| Formula | Space group | Theory | Distance to the next valence band [eV] |
|---|---|---|---|
| Sc3Cu3Bi4 intermetallic | I-43d | DFT (r2SCAN) | 0.00 |
| cesium lithium neodymium selenide (CsLiNd2Se4) | Cmcm | r2SCAN+rVV10 | 0.00 |
| Ba2Cd(HPO4)2(H2PO4)2 | P2_1/c | DFT (r2SCAN) | 0.00 |
| C34H42Si4 | P-1 | r2SCAN+rVV10 | 0.90 |
| LaPrO2Te | I4mm | DFT (r2SCAN) | 0.29 |
| hafnium titanium platinum antimonide (Hf2TiPt4Sb4) | I-42m | DFT (r2SCAN) | 0.19 |
| RbAsF4 | P2_1 | DFT (r2SCAN) | 0.00 |
| magnesium cadmium selenide (Mg2Cd3Se5) | I-4m2 | r2SCAN+rVV10 | 0.00 |
| Rb2MoO2F4 | Cmc21 | DFT (r2SCAN) | 0.00 |
| Tl2SbOF5 | I4mm | r2SCAN+rVV10 | 0.00 |
| Hg3SiSe2F6 | P-3m1 | r2SCAN+rVV10 | 0.00 |
| (HCl)2(SeCl4) | C2/c | r2SCAN+rVV10 | 0.18 |
| C16H16N6 | P21/c | r2SCAN+rVV10 | 0.00 |
| Ca(HSeO4)2·H2O | P2_1/c | r2SCAN+rVV10 | 0.00 |
| CaYCuTe2Se | Cmcm | r2SCAN+rVV10 | 0.04 |
| KSn2Cl5 | I4/mcm | r2SCAN+rVV10 | 0.07 |